First-principles data

tetragonal Ge3 Ni12 W1 [No. 123] / r2SCAN / width of the hyperbolic frequency range: 0.00 eV / average interband dielectric loss factor ε″ over the 800–2500 nm band: 51
rhombohedral Be2 F8 K2 Sn1 [No. 166] / r2SCAN / ⟨V_Bader⟩(K): 17.1 Å³ / ⟨V_Bader⟩(Be): 1.3 Å³ / ⟨V_Bader⟩(Sn): 19.1 Å³ / ⟨V_Bader⟩(F): 14.3 Å³
monoclinic At1 H1 O1 Ra2 [No. 12] / HSE06 / computed VBM–CBM gap: 3.62 eV
tetragonal Ge4 Ir1 Ni3 Y2 [No. 115] / r2SCAN / formation energy: -0.75 eV/atom
orthorhombic Au2 Ba1 Si1 Te4 [No. 23] / r2SCAN+rVV10 / electron band mass: 0.36 m₀
orthorhombic Al1 Ga5 Mg6 [No. 71] / r2SCAN / ε1 at 633 nm: -14 / imaginary part of the relative permittivity at 633 nm: 21
tetragonal Ag1 As1 Co1 O4 [No. 82] / r2SCAN+U / shear modulus: 12.1 GPa / E: 34.1 GPa / Poisson ratio (ν): 0.41 / mass density: 4.73 g/cm^3 / hydrostatic bulk modulus: 61.2 GPa / universal elastic anisotropy index: 1.4
CsK2BSe3 [Pmmn] / r2SCAN+rVV10 / Cs-site Vzz: -8.55 ×10²¹ V/m² / asymmetry parameter η of the Cs EFG tensor: 0.08 / magnitude of e²qQ/h at the Cs site: 0.709 MHz / position of the highest-frequency peak in the cesium NQR spectrum: 0.152 MHz / K-site Vzz: 1.89 ×10²¹ V/m² / asymmetry parameter η of the K EFG tensor: 0.23
monoclinic Cu1 In1 Mg4 [No. 15] / r2SCAN / unscreened free-carrier plasma energy ħω_p: 5.53 eV / lowest of the three principal unscreened plasma energies: 5.01 eV / energy of the lowest plasmon mode: 11.24 eV / plasmonic figure of merit −ε′/ε″ at 633 nm: 1.2 / total solar absorptance of an opaque surface: 19 % / visible transmittance T_vis at a film thickness of 10 nm: 18 %
Sc2NiIrGa4 [Amm2] / r2SCAN / average volume per atom: 16.1 A^3/atom
orthorhombic B2 In1 Pt7 [No. 21] / r2SCAN / average volume per atom: 14.4 A^3/atom
trigonal Br6 K1 Mg1 Tm1 [No. 163] / r2SCAN+rVV10 (remark: 4f levels left out) / energy above the hull (EAH): 15 meV atom⁻¹ / mass density: 4.00 g/cm^3
monoclinic Ba2 Co1 N2 [No. 12] / r2SCAN / ⟨V_Bader⟩(Ba): 26.6 Å³ / ⟨V_Bader⟩(Co): 15.8 Å³ / ⟨V_Bader⟩(N): 16.5 Å³
tetragonal Al1 Au2 Ga1 La1 [No. 119] / r2SCAN / distance between the nearest gold and aluminum atoms: 2.59 Å / distance between the nearest gold and gallium atoms: 2.59 Å / distance between the nearest lanthanum and gold atoms: 3.37 Å
cubic Au2 In1 Mg1 [No. 225] / r2SCAN / N(EF) including spin-orbit coupling: 0.26 per eV per atom
rhombohedral As2 K1 Pa1 [No. 166] / r2SCAN+rVV10 / computed lowest direct energy gap with spin–orbit effects: 1.27 eV